Computed values

Crystal; System; Theory; Remark; Result
amorphous HfO2 with 6.7 OH per nm²; "bis(cyclopentadienyl)dimethylhafnium adsorbed on a full inhibitor layer of acetic acid (bound by AcOH + OH* → C2H3O2* + H2O; 6.7 per nm²), 1.19 nm² cell, gas at 10 Pa"; transition-state theory on r²SCAN+rVV10; "not checked against measurements; one patch of a glass that a learned potential made; with estimated vibrations"; log10 of the equilibrium fractional coverage by the intact molecule, ignoring reactions (250 °C) -6.9
bare Cu(111) surface; "methoxo(methyl)bis(methylcyclopentadienyl)hafnium adsorbed on a full inhibitor layer of aniline (bound by aniline → C6H6N* + ½ H2; 5.4 per nm²), less one molecule per cell,, 1.48 nm² supercell, gas pressure 10 Pa"; transition-state theory on r²SCAN+rVV10; "not checked against measurements; with estimated vibrations"; log10 of the equilibrium fractional coverage by the intact molecule, ignoring reactions (250 °C) -9.8
amorphous Al2O3 with 7.2 OH per nm²; "MoO2Cl2 adsorbed on a full inhibitor layer of butyl(dimethylamino)dimethylsilane (bound by SiMe2(nBu)(NMe2) + H* → SiC6H15* + C2H7N; 2.7 per nm²), 1.11 nm² cell, gas at 10 Pa"; transition-state theory on ωB97M-V//r²SCAN+rVV10; "not checked against measurements; one patch of a glass that a learned potential made; the slab has a lower form; with estimated vibrations"; log10 of the equilibrium fractional coverage by the intact molecule, ignoring reactions (400 °C) -9.7
bare Ru(0001); "MoCl5 adsorbed on a full inhibitor layer of bis(dimethylamino)dimethylsilane (bound by SiMe2(NMe2)2 → SiC6H17N2* + ½ H2; 1.9 per nm²), less one molecule per cell,, 1.57 nm² cell, gas at 10 Pa"; transition-state theory on r²SCAN+rVV10; "not checked against measurements; with estimated vibrations"; log10 of the equilibrium fractional coverage by the intact molecule, ignoring reactions (400 °C) 0.0
amorphous Si3N4 with 4.3 NH2 and 4.3 NH per nm²; "RuO4 adsorbed on a full inhibitor layer of butyltrihydroxysilane (bound by Si(nBu)(OH)3 + NH2* → SiC4H11O3* + NH3; 3.4 per nm²), less one molecule per cell,, 1.16 nm² cell, gas at 10 Pa"; transition-state theory on rev-vdW-DF2//r²SCAN+rVV10; "not checked against measurements; one patch of a glass that a learned potential made; the reference layer relaxed to a lower form; the slab has a lower form; with estimated vibrations"; log10 of the equilibrium fractional coverage by the intact molecule, ignoring reactions (250 °C) -5.1
clean TiN(100); "MoO2Cl2 adsorbed on a full inhibitor layer of trimethoxy(phenyl)silane (bound by SiPh(OMe)3 → SiC8H11O2* + CH3O*; 1.1 per nm²), less one molecule per cell,, 1.78 nm² supercell, gas pressure 10 Pa"; transition-state theory on optB88-vdW//r²SCAN+rVV10; "not checked against measurements; with estimated vibrations"; log10 of the equilibrium fractional coverage by the intact molecule, ignoring reactions (400 °C) 0.0
bare W(110) surface; "HfCl4 adsorbed on a full inhibitor layer of butanal (bound by butanal → C4H7O* + ½ H2; 4.0 per nm²), less one molecule per cell,, 1.48 nm² supercell, gas pressure 10 Pa"; transition-state theory on rev-vdW-DF2//r²SCAN+rVV10; "not checked against measurements; with estimated vibrations"; log10 of the equilibrium fractional coverage by the intact molecule, ignoring reactions (250 °C) 0.0
bare Co(0001); "HfCl4 adsorbed on a full inhibitor layer of aniline (bound by aniline → C6H6N* + ½ H2; 2.0 per nm²), less one molecule per cell,, 1.47 nm² cell, gas at 10 Pa"; transition-state theory on rev-vdW-DF2//r²SCAN+rVV10; "not checked against measurements; with estimated vibrations"; log10 of the equilibrium fractional coverage by the intact molecule, ignoring reactions (250 °C) 0.0
amorphous Ta2O5 with 4.7 OH per 100 Å² of surface; "HfCl4 adsorbed on a full inhibitor layer of aniline (bound by aniline + OH* → C6H6N* + H2O; 3.9 per nm²), less one molecule per cell,, 1.27 nm² supercell, gas pressure 10 Pa"; transition-state theory on optB88-vdW//r²SCAN+rVV10; "not checked against measurements; one patch of a glass that a learned potential made; the slab has a lower form; with estimated vibrations"; log10 of the equilibrium fractional coverage by the intact molecule, ignoring reactions (250 °C) -2.7
methylated amorphous SiO2 as a model for SiOCH, with 2.8 Si–CH3 nm⁻² and 1.4 OH nm⁻²; "Si2Cl6 adsorbed on a full inhibitor layer of (dimethylamino)trimethylsilane (bound by SiMe3(NMe2) + H* → SiC3H9* + C2H7N; 0.7 per nm²), 1.45 nm² supercell, gas pressure 10 Pa"; transition-state theory on ωB97M-V//r²SCAN+rVV10; "not checked against measurements; one patch of a glass that a learned potential made; the slab may have a lower form; with estimated vibrations"; log10 of the equilibrium fractional coverage by the intact molecule, ignoring reactions (400 °C) -9.5
Si(100)-(2×1), with one H on each dimer atom; bis(cyclopentadienyl)dimethylhafnium adsorbed, 1.18 nm² cell, gas at 10 Pa; transition-state theory on ωB97M-V//r²SCAN+rVV10; not checked against measurements; log10 of the equilibrium fractional coverage by the intact molecule, ignoring reactions (250 °C) -7.8
bare Mo(110); "tricarbonyl(cycloheptatriene)molybdenum adsorbed on a full inhibitor layer of butanal (bound by butanal → C4H7O* + ½ H2; 5.9 per nm²), 1.54 nm² cell, gas at 10 Pa"; transition-state theory on rev-vdW-DF2//r²SCAN+rVV10; "not checked against measurements; with estimated vibrations"; log10 of the equilibrium fractional coverage by the intact molecule, ignoring reactions (250 °C) -10.4
amorphous WO3, OH coverage 4.1 nm⁻² (native WOx model); "bis(ethylcyclopentadienyl)ruthenium adsorbed on a full inhibitor layer of (dimethylamino)trimethylsilane (bound by SiMe3(NMe2) + H* → SiC3H9* + C2H7N; 2.7 per nm²), less one molecule per cell,, 1.46 nm² supercell, gas pressure 10 Pa"; transition-state theory on optB88-vdW//r²SCAN+rVV10; "not checked against measurements; one patch of a glass that a learned potential made; with estimated vibrations"; log10 of the equilibrium fractional coverage by the intact molecule, ignoring reactions (250 °C) -3.8
amorphous TiO2 with 4.1 OH per nm²; "MoCl5 adsorbed on a full inhibitor layer of aniline (bound by aniline + OH* → C6H6N* + H2O; 2.7 per nm²), 1.46 nm² cell, gas at 10 Pa"; transition-state theory on optB88-vdW//r²SCAN+rVV10; "not checked against measurements; its electronic state is in doubt; one patch of a glass that a learned potential made; with estimated vibrations"; log10 of the equilibrium fractional coverage by the intact molecule, ignoring reactions (400 °C) -3.5